Simulation summary

According to HSE06+rVV10 on r²SCAN+rVV10 geometries, single Ca atom on freestanding 1T-HfSe2 monolayer with two Se vacancies at nearest sites on opposite faces (remark: not checked against measurements; may not be converged; the empty opening is metastable; assumes that the spin changes freely) has a through-plane migration barrier across the sheet from the landing site of 1.61 eV. At the HSE06+rVV10 on r²SCAN+rVV10 geometries level, one Cd atom on free-standing monolayer h-BN with a four-atom hole (one N and its three neighbours) whose 6 rim atoms are replaced by O (remark: not checked against measurements) shows a through-plane migration barrier across the sheet from the landing site of 1.83 eV. At the r²SCAN+rVV10 level, one Ta atom on free-standing pristine monolayer h-BN, at 4% biaxial tension (remark: not checked against measurements; assumes that the spin changes freely) shows a through-plane migration barrier across the sheet from the landing site of 2.94 eV. According to r²SCAN+rVV10, isolated Y atom on defective free-standing ML InSe (one V_Se, upper face) (remark: not checked against measurements; may not be converged; a trap on the path costs more to leave; from below, a trap on the path costs more to leave) has a penetration barrier from above, relative to the landing site of 0.81 eV and a ΔE‡ for upward passage through the sheet, relative to the landing site on the lower face of 0.44 eV. At the r²SCAN+rVV10 level, one Cl atom on free-standing graphene with a divacancy whose 4 rim atoms are replaced by N and O in turn (remark: r2SCAN+rVV10 missed the one such barrier measured; bonds of the sheet break open; the atom probably desorbs more easily than it passes) shows a through-sheet diffusion barrier measured from the landing position of 2.79 eV. According to r²SCAN+rVV10, the system of one Br atom and a single unsupported 1H-WS2 sheet without defects (remark: r2SCAN+rVV10 missed the one such barrier measured; bonds of the sheet break open; new bonds form within the sheet; the atom probably desorbs more easily than it passes) has a through-sheet diffusion barrier measured from the landing position of 9.84 eV. At the RPBE on r²SCAN+rVV10 geometries level, one Pb atom on a free-standing octahedral (1T) HfSe2 monolayer missing one Se atom from its upper face (remark: not checked against measurements; may not be converged; assumes that the spin changes freely) shows a penetration barrier from above, relative to the landing site of 3.81 eV and a ΔE‡ for upward passage through the sheet, relative to the landing site on the lower face of 2.71 eV. At the r²SCAN+rVV10 level, one Cl atom on free-standing monolayer 1H-MoS2 with O in place of one S of the upper face (remark: r2SCAN+rVV10 missed the one such barrier measured; bonds of the sheet break open; new bonds form within the sheet; the atom probably desorbs more easily than it passes) shows a barrier to pass through the sheet from where it lands, from above of 7.26 eV and a ΔE‡ for passage from below, landing-site reference of 7.25 eV. According to RPBE on r²SCAN+rVV10 geometries, single Sc atom on freestanding 1T-HfSe2 monolayer with two Se vacancies at nearest sites on opposite faces (remark: not checked against measurements; may not be converged; the empty opening is metastable) has a through-plane migration barrier across the sheet from the landing site of 1.34 eV. According to RPBE on r²SCAN+rVV10 geometries, isolated Sr atom on defective free-standing ML InSe (one V_Se, upper face) (remark: not checked against measurements; a trap on the path costs more to leave; leaving the opening costs more) has a penetration barrier from above, relative to the landing site of 1.01 eV and a ΔE‡ for upward passage through the sheet, relative to the landing site on the lower face of 1.68 eV. According to rev-vdW-DF2 on r²SCAN+rVV10 geometries, one O atom on free-standing graphene with a divacancy whose 4 rim atoms are replaced by O (remark: r2SCAN+rVV10 missed the one such barrier measured; bonds of the sheet break open; a lower site may be missing; only between two bound sites, not for getting free; changing places with one of the sheet's atoms may be far easier; changing places with one of the sheet's atoms is probably far easier; partly strain, at r2SCAN+rVV10's lattice constant) has a through-sheet diffusion barrier measured from the landing position of 1.47 eV. According to HSE06-D3(BJ) on r²SCAN+rVV10 geometries, one Br atom on free-standing monolayer h-BN with a four-atom hole (one N and its three neighbours) (remark: r2SCAN+rVV10 missed the one such barrier measured; bonds of the sheet break open; the top is no saddle, but the path's highest minimum; a trap on the path costs more to leave; only between two bound sites, not for getting free; leaving the opening costs more; partly strain, at r2SCAN+rVV10's lattice constant) has a through-sheet diffusion barrier measured from the landing position of 0.00 eV. At the HSE06+rVV10 on r²SCAN+rVV10 geometries level, Na on free-standing pristine 1L 1H-WSe2 under +4% biaxial strain (tensile) (remark: not checked against measurements) shows a through-plane migration barrier across the sheet from the landing site of 3.77 eV. According to r²SCAN+rVV10, a lone In atom on free-standing graphene with a single C vacancy, strained by +4% biaxially (remark: not checked against measurements; assumes that the spin changes freely; leaving the opening costs more) has a through-plane migration barrier across the sheet from the landing site of 1.38 eV. At the HSE06+rVV10 on r²SCAN+rVV10 geometries level, single V atom on freestanding 1T-ZrS2 monolayer with two S vacancies at nearest sites on opposite faces (remark: not checked against measurements; the empty opening is metastable; assumes that the spin changes freely) shows a through-plane migration barrier across the sheet from the landing site of 1.15 eV. At the RPBE on r²SCAN+rVV10 geometries level, In on free-standing 1L h-BN with a V_B under +6% biaxial strain (tensile) (remark: not checked against measurements; leaving the opening costs more) shows a through-plane migration barrier across the sheet from the landing site of 0.03 eV. According to RPBE on r²SCAN+rVV10 geometries, single Sr atom on unsupported 1H-phase WS2 monolayer with a W vacancy and three of the S atoms bonded to it also missing, cut from the upper face (remark: not checked against measurements; leaving the opening costs more) has a penetration barrier from above, relative to the landing site of 2.01 eV and a ΔE‡ for upward passage through the sheet, relative to the landing site on the lower face of 2.04 eV. At the r²SCAN+rVV10 level, single Cd atom on free-standing monolayer 1H-MoTe2 with one Te of the top layer substituted by O (remark: not checked against measurements) shows a penetration barrier from above, relative to the landing site of 3.12 eV and a ΔE‡ for upward passage through the sheet, relative to the landing site on the lower face of 2.74 eV. At the rev-vdW-DF2 on r²SCAN+rVV10 geometries level, one P atom on free-standing monolayer 1H-WS2 with a double S vacancy spanning both faces at minimum separation (remark: r2SCAN+rVV10 missed the one such barrier measured; bonds of the sheet break open; only between two bound sites, not for getting free; leaving the opening costs more; partly strain, at r2SCAN+rVV10's lattice constant) shows a through-sheet diffusion barrier measured from the landing position of 2.49 eV.